Simulation summary

- cubic perovskite RbHgF3 [Pm-3m]: r2SCAN magnetic moment per atom 0.00 Bohr magnetons per atom
- orthorhombic RhTh3 [Cmcm]: r2SCAN magnetic moment per atom 0.00 Bohr magnetons per atom
- rhombohedral CdSrI3 [R-3]: HSE06+D3 magnetic moment per atom 0.00 Bohr magnetons per atom
- InTi2N MAX phase: r2SCAN magnetic moment per atom 0.00 Bohr magnetons per atom
- tetragonal PdNaH [I4/mmm]: r2SCAN magnetic moment per atom 0.00 Bohr magnetons per atom
- BaCa(CO3)2 [P21/m]: r2SCAN magnetic moment per atom 0.00 Bohr magnetons per atom
- orthorhombic HgMgRb4F8 [Cmmm]: r2SCAN+rVV10 magnetic moment per atom 0.00 Bohr magnetons per atom
- tetragonal BeMgC [P4/nmm]: r2SCAN magnetic moment per atom 0.00 Bohr magnetons per atom
- trigonal Pt2LaBa2 [P-3m1]: LDA magnetic moment per atom 0.00 Bohr magnetons per atom
- MgZn2-type Re2Y: PBE magnetic moment per atom 0.00 Bohr magnetons per atom
- tetragonal Cu2As [P4/nmm]: PBE magnetic moment per atom 0.00 Bohr magnetons per atom
- CoAlO3 [R-3]: r2SCAN magnetic moment per atom 0.00 Bohr magnetons per atom
- orthorhombic Rb2S [Pnma]: r2SCAN+rVV10 magnetic moment per atom 0.00 Bohr magnetons per atom
- rhombohedral CuSr2O2Cl [R-3m]: r2SCAN+rVV10 magnetic moment per atom 0.00 Bohr magnetons per atom
- K3W2Co4As6 [Immm]: r2SCAN (remark: the magnetic order is undecided) magnetic moment per atom 0.34 Bohr magnetons per atom
- LaRu3B2 [P6/mmm]: PBE magnetic moment per atom 0.00 Bohr magnetons per atom